CrCoPt2 (P4/mmm, #123), under biaxial strain of +3% in the (001) plane
functional: HSE
remark: doubtful: the cells may be in different spin or electronic states, so their differences needn't come from the stated change
DOS within ~0.2 eV of EF: 0.621 states/eV per atom
spin polarisation near the Fermi level: 8.74 %
largest atomic spin magnetic moment: 3.544 μB
energy relative to the unstrained structure: 77.63 meV atom⁻¹
mean in-plane stress σ∥ (positive = tensile): 4.683 GPa

Pt2TaS6 (C2/m)
functional: rVV10
DOS within ~0.2 eV of EF: 0.588 states/eV per atom

MgLaNi2P2 (P-3m1, #164)
functional: HSE
DOS within ~0.2 eV of EF: 0.337 states/eV per atom

Zr2Sn (P63/mmc, #194)
functional: HSE
DOS within ~0.2 eV of EF: 0.234 states/eV per atom
modulus of rigidity (Hill average): 65.19 GPa
Young's modulus (Voigt–Reuss–Hill average): 164.8 GPa
C11: 214.8 GPa
C12: 88.15 GPa
C13: 50.72 GPa

YCrFeCoC (Pmmm, #47)
functional: r²SCAN
DOS within ~0.2 eV of EF: 0.578 states/eV per atom
spin polarisation near the Fermi level: -70.60 %
largest atomic spin magnetic moment: 2.214 μB

Cr5Au3 (P4/mmm, #123)
functional: GGA-PBEsol
remark: doubtful
DOS within ~0.2 eV of EF: 0.696 states/eV per atom
spin polarisation near the Fermi level: 14.50 %
modulus of rigidity (Hill average): 56.85 GPa
Young's modulus (Voigt–Reuss–Hill average): 151.2 GPa
C11: 191.8 GPa
C12: 125.6 GPa

W6PtCu (P4/mmm)
functional: GGA-PBEsol
DOS within ~0.2 eV of EF: 0.614 states/eV per atom

Pd5Ni4 (Immm, #71), +1% [100] uniaxial strain
functional: GGA-PBEsol
DOS within ~0.2 eV of EF: 1.604 states/eV per atom
spin polarisation near the Fermi level: -74.48 %
largest atomic spin magnetic moment: 0.801 μB
energy relative to the unstrained structure: 0.688 meV atom⁻¹
uniaxial stress (tension positive): 1.758 GPa

FePt2Ni (P4/mmm), -0.75% biaxial strain in the (001) plane
functional: r²SCAN
DOS within ~0.2 eV of EF: 0.576 states/eV per atom
mean magnitude of the group velocity on the Fermi surface: 4.464 10⁵ m/s
spin polarisation near the Fermi level: -52.61 %
largest atomic spin magnetic moment: 3.491 μB
energy relative to the unstrained structure: 1.444 meV atom⁻¹
mean in-plane stress σ∥ (positive = tensile): -2.415 GPa

Mo3C2 (P4/mbm, #127)
functional: GGA-PBEsol
DOS within ~0.2 eV of EF: 0.621 states/eV per atom

Zr2FeSi2 (C2/m, #12), -0.5% [001] uniaxial strain
functional: GGA-PBEsol
DOS within ~0.2 eV of EF: 0.549 states/eV per atom
energy relative to the unstrained structure: 0.276 meV atom⁻¹
uniaxial stress (tension positive): -1.230 GPa

NbRu3 (I4/mmm, #139), -2.4% [001] uniaxial strain
functional: DFT-LDA
DOS within ~0.2 eV of EF: 1.098 states/eV per atom
mean magnitude of the group velocity on the Fermi surface: 4.306 10⁵ m/s
energy relative to the unstrained structure: 7.315 meV atom⁻¹
uniaxial stress (tension positive): -6.425 GPa

Ti2C (P-3m1)
functional: HSE
DOS within ~0.2 eV of EF: 0.435 states/eV per atom
mean magnitude of the group velocity on the Fermi surface: 3.900 10⁵ m/s

CaLaInSn (Amm2, #38)
functional: r2SCAN+SOC
DOS within ~0.2 eV of EF: 0.538 states/eV per atom
mean magnitude of the group velocity on the Fermi surface: 3.257 10⁵ m/s

PbTiS3 (Pm-3m)
functional: DFT-LDA
DOS within ~0.2 eV of EF: 0.326 states/eV per atom

Ti2RuNi2Pt5 (P4/mmm, #123)
functional: GGA-PBEsol
DOS within ~0.2 eV of EF: 1.212 states/eV per atom
spin polarisation near the Fermi level: -12.81 %
modulus of rigidity (Hill average): 112.3 GPa
Young's modulus (Voigt–Reuss–Hill average): 293.0 GPa
C11: 405.3 GPa
C12: 149.2 GPa

tetragonal TiRh, +2% equibiaxial strain in (001), other strain components zero
functional: GGA-PBEsol
DOS within ~0.2 eV of EF: 1.292 states/eV per atom
mean magnitude of the group velocity on the Fermi surface: 3.459 10⁵ m/s
energy relative to the unstrained structure: 14.23 meV atom⁻¹
mean in-plane stress σ∥ (positive = tensile): 7.926 GPa

Sc2MnCdC (P4/mmm)
functional: DFT-LDA
remark: not the ground state; doubtful
DOS within ~0.2 eV of EF: 0.662 states/eV per atom
modulus of rigidity (Hill average): 84.72 GPa
Young's modulus (Voigt–Reuss–Hill average): 212.1 GPa
C11: 284.4 GPa
C12: 24.10 GPa
C13: 77.24 GPa

MnNiGa2 (P4/mmm, #123)
functional: MS-B86bl
DOS within ~0.2 eV of EF: 0.365 states/eV per atom
mean magnitude of the group velocity on the Fermi surface: 4.846 10⁵ m/s
spin polarisation near the Fermi level: -20.30 %
largest atomic spin magnetic moment: 2.503 μB

MoReSe4, two-dimensional crystal
functional: rev-vdW-DF2
DOS within ~0.2 eV of EF: 0.444 states/eV per atom

Ca2In (Cmcm, #63), at a pressure of 4.5 GPa
functional: PBEsol+D3(BJ)
remark: doubtful: the cell's symmetry or starting geometry may have kept it from a lower structure
DOS within ~0.2 eV of EF: 0.685 states/eV per atom

3R-TaSe2 (R3m, #160), at a pressure of 2 GPa
functional: r2SCAN+D3(BJ)
DOS within ~0.2 eV of EF: 0.751 states/eV per atom
mean magnitude of the group velocity on the Fermi surface: 2.836 10⁵ m/s

Nb2TiTa2C5 (R3m, #160)
functional: TASK
DOS within ~0.2 eV of EF: 0.281 states/eV per atom

Nb5Ni2 (I4/mmm, #139), at a pressure of 16 GPa
functional: r²SCAN
DOS within ~0.2 eV of EF: 0.907 states/eV per atom